DFT results

compound & symmetry & system & functional & remark & result \\
\hline
Ru atom dissolved interstitially in amorphous Nb$_2$O$_5$ & - & defect charge +3, ensemble average over cells & r2SCAN & a learned potential made the glass & Bader charge on the ruthenium (Ru) atom before migration 1.60 e; total magnetisation at the starting point of the migration path 1 μB; nearest-neighbor distance of Ru in the initial state of migration 1.96 Å; initial-state strain energy of the glass matrix for migration 3.55 eV \\
(0001) face of ruthenium with 25% of its hcp hollows filled by oxygen in a 2×2 superstructure & - & surface Ru atom (bonded to O and 9 Ru, and to N of the adsorbate; 0.9 Å below the adsorbate-free surface's top heavy atom; one of 2 alike) beside the adsorbed product of the step Ti(NMe2)4 → Ti(NMe2)3* + NMe2*, θ = 0.99 nm⁻² & r2SCAN on r2SCAN+rVV10 geometries & the product may have lower forms & ground-state q$_{Bader}$(Ru) 0.29 e; q$_{Bader}$(Ru) with the core hole (hole charge included) -0.01 e \\
bare RuAl(110) & - & surface Ru atom (bonded to 6 Al and 4 Ru, and to Hf of the adsorbate; 0.1 Å below the adsorbate-free surface's top heavy atom) beside reacted HfCl4 (split into Cl3Hf (on Al and Ru) and Cl (on Al and Ru)), coverage 1.00 per nm² & r2SCAN on r2SCAN+rVV10 geometries & other products may be lower & ground-state q$_{Bader}$(Ru) -2.18 e; q$_{Bader}$(Ru) with the core hole (hole charge included) -2.02 e \\
an extra Ru atom in amorphous Zr2Al2O7 & - & charge 0, mean over cells & r2SCAN & a learned potential made the glass & Bader charge on the ruthenium (Ru) atom before migration 0.26 e; total magnetisation at the starting point of the migration path 0 μB; nearest-neighbor distance of Ru in the initial state of migration 2.05 Å; initial-state strain energy of the glass matrix for migration 1.56 eV \\
IrO$_2$ & P4$_2$/mnm & interstitial Ru diffusion & r2SCAN & - & net atomic charge of Ru from Bader analysis, lowest-energy state 1.34 e; magnetic moment of the ruthenium atom in the minimum-energy configuration 0.0 μB; ground-state relaxation volume 13.1 Å^3; minimum Ru-O distance in the ground state 1.99 Å; minimum Ru-Ir distance in the ground state 2.44 Å \\
Ru atom dissolved interstitially in amorphous Ir$_{45}$Ta$_{55}$ & - & inserted into the largest voids, then relaxed, average over sites & r2SCAN & a learned potential made the glass & Bader effective charge of Ru at the easiest hop's saddle, positive for electron loss -0.77 e; QTAIM atomic volume of Ru at the saddle point of the hop with the smallest migration barrier 17.3 Å^3; Ru magnetic moment at the saddle point of the easiest hop 0.0 μB; Ru nearest-neighbor distance in the transition state of the easiest hop 2.51 Å \\
Ru atom dissolved interstitially in amorphous Y$_2$Si$_2$O$_7$ & - & defect charge 0, ensemble average over cells & r2SCAN & a learned potential made the glass & Bader charge on the ruthenium (Ru) atom before migration 0.00 e; total magnetisation at the starting point of the migration path 0 μB; nearest-neighbor distance of Ru in the initial state of migration 2.08 Å; initial-state strain energy of the glass matrix for migration 4.77 eV \\
amorphous SiO$_2$ with 4.1 OH groups/nm² & - & Ru atom (in a molecule with no bond to the surface; bonded to 10 C) of intact adsorbed RuCp2, θ = 0.69 nm⁻² & r2SCAN on r2SCAN+rVV10 geometries & one small patch, and a learned potential made the glass; the surface is metastable, as it has a lower form & ground-state q$_{Bader}$(Ru) 0.53 e; q$_{Bader}$(Ru) with the core hole (hole charge included) 0.32 e; Bader electron gain ΔN of the adsorbate in response to core ionization (overestimates the transferred charge) 0.08 \\
Ru adatom on a free-standing 1H-WS$_2$ monolayer containing a single top-layer S vacancy & - & adsorption from the upper side, relaxed & r2SCAN+rVV10 & - & Bader partial charge of ruthenium 0.05 e; Hirshfeld moment on Ru 1.81 μB; total magnetic moment 2 μB; shortest Ru–W distance d$_{min}$ 2.63 Å \\
an extra Ru atom in amorphous Hf2Si2O5N2 & - & charge +4, mean over cells' lowest sites & r2SCAN & a learned potential made the glass & Bader partial charge of ruthenium 1.52 e; total magnetic moment 1 μB \\
Ru atom dissolved interstitially in amorphous HfSiO$_4$ & - & in the +4 charge state, mean over the most stable site of each cell & r2SCAN & a learned potential made the glass & Bader partial charge of ruthenium 1.84 e; total magnetic moment 2.7 μB \\
TiC & Fm$\bar{3}$m & vacancy-mediated migration of Ru, occupying the C lattice site, associated with a missing C atom & r2SCAN & - & Q$_B$(Ru, TS) from Bader charge analysis -0.47 e; magnetic moment of Ru at the transition state 0.0 μB; saddle-point relaxation volume 20.5 Å^3; closest Ru-C contact in the saddle-point configuration 2.06 Å; closest Ru-Ti contact in the saddle-point configuration 2.17 Å \\
single Ru atom on freestanding monolayer h-BN with one B vacancy & - & at its adsorption site & r2SCAN+rVV10 & - & Bader partial charge of ruthenium 1.05 e; Hirshfeld moment on Ru 0.83 μB; total magnetic moment 1 μB; shortest Ru–N distance d$_{min}$ 1.90 Å \\
bare RuO2(110) & - & surface Ru atom (bonded to 6 O; 1.1 Å below the surface's top heavy atom; one of 6 alike) & r2SCAN on r2SCAN+rVV10 geometries & - & ground-state q$_{Bader}$(Ru) 1.76 e; q$_{Bader}$(Ru) with the core hole (hole charge included) 1.29 e \\
Ru atom dissolved interstitially in amorphous Ni$_{50}$Zr$_{50}$ & - & inserted into the largest voids, then relaxed, average over sites & r2SCAN & a learned potential made the glass & Bader effective charge of Ru at the easiest hop's saddle, positive for electron loss -1.38 e; QTAIM atomic volume of Ru at the saddle point of the hop with the smallest migration barrier 21.2 Å^3; Ru magnetic moment at the saddle point of the easiest hop 0.0 μB; Ru nearest-neighbor distance in the transition state of the easiest hop 2.42 Å \\
single Ru impurity atom in fluorosilicate glass (FSG) (SiOF) with 7% F & - & defect charge 0, ensemble average over cells & r2SCAN & the glass is a bond-switching model & Bader atomic charge of Ru at the TS of the hop 0.18 e; saddle-point net spin moment for migration 2 μB; NN distance of Ru (migration transition state, TS) 2.22 Å; saddle-point strain energy of the amorphous network during migration 1.19 eV \\